Computed values

Within DFT-PBE, cubic cesium lead chloride (remark: doubtful: it includes the strain energy of another functional's geometry) is found to have a ΔE$_{f}$ of -1.56 eV per atom.

Within DFT-PBE, Sn$_{3}$Ti$_{2}$O$_{10}$ (space group Cmmm) (shear strain of +3% between the [001] and [010] directions) is found to have a CBM effective mass of 0.76 m₀.

cubic strontium magnesium tungstate (+3.6% (001) biaxial strain) was studied in AM05, where its energy relative to the unstrained structure equals 23.83 meV/atom and its average in-plane normal stress (+ tensile, − compressive) equals 8.253 GPa.

elpasolite cesium silver antimony chloride ((110) in-plane biaxial strain of +2%, no out-of-plane cell relaxation) was studied in DFT-PBEsol, where its wavenumber of the lowest-lying optical phonon at the Brillouin zone centre (negative if imaginary) equals 21.60 cm-1, its mean high-frequency relative permittivity equals 4.647 and its isotropically averaged refractive index n(λ → ∞) equals 2.156.

Zr2Mo5CrN8 (space group P2/m) (at 3 GPa) was studied in DFT-r2SCAN, where its volume equals 10.2 A^3/atom.

Within PET-OMAD-S (machine-learned potential), ordered Sn$_{0.2}$Si$_{0.8}$C (space group P3m1) (-0.8% (0001) biaxial strain) is found to have a wavenumber of the lowest-lying optical phonon at the Brillouin zone centre (negative if imaginary) of 94.51 cm-1.

Within DFT-r2SCAN, AlRuLa$_{2}$O$_{6}$ (space group I4/m) is found to have a D(E) averaged from about 0.2 eV below to about 0.2 eV above E$_{F}$ of 0.379 states/eV per atom, a spin polarisation near the Fermi level of -99.74 % and a maximum site-projected spin moment of 0.761 μB.

diopside (calcium magnesium metasilicate) (space group C2/c) (-1.5% [010] uniaxial strain) was studied in DFT-PBE, where its calculated energy band gap equals 5.04 eV.

Within revPBE+D3(BJ), ordered Mg$_{0.125}$Zn$_{0.125}$Hg$_{0.75}$Se$_{0.125}$S$_{0.125}$Te$_{0.75}$ (space group R3m) (remark: doubtful: the gap is so narrow that the bands may be crossed or inverted) is found to have a calculated E$_{g}$ (direct) of 0.055 eV.

A free-standing 2D crystal of Mo$_{2}$VS$_{6}$ (cell parameters taken from VSn$_{2}$S$_{6}$) was studied in DFT-PBEsol, where its workfunction equals 5.88 eV.

Within HSE03, manganese ditelluride (space group Pa-3) is found to have a calculated energy band gap of 0.00 eV.

Within DFT (LDA), ordered MgS$_{0.5}$Se$_{0.5}$ (space group R3m) is found to have a calculated energy band gap of 2.63 eV.

ZrSn$_{2}$GeS$_{4}$Se$_{4}$ (space group C2) was studied in PET-OMAD-S (machine-learned potential), where its B$_{0}$ equals 15 GPa.

GeSi3O8 (space group P2/m) (+3% biaxial strain in the (001) plane) was studied in DFT-PBEsol, where its unit-cell edge length a equals 4.375 Å, its unit-cell edge length b equals 2.816 Å, its unit cell dimension c equals 8.291 Å, its density ρ equals 4.632 g cm⁻³, its mean NN distance equals 1.817 Å and its shortest center-to-vertex distance in the Ge coordination polyhedron equals 1.870 Å.

Within MACE-MPA-0 (machine-learned potential), ordered Mn$_{3}$In$_{0.5}$Ga$_{0.5}$C (space group P4/mmm) (-3% (001) biaxial strain) is found to have an energy relative to the unstrained structure of 23.29 meV/atom and an average in-plane normal stress (+ tensile, − compressive) of -10.74 GPa.

Within HSEsol, Mg$_{3}$PAs (space group Pmm2) (-1.5% (010) biaxial strain) is found to have a calculated E$_{g}$ (direct) of 1.705 eV.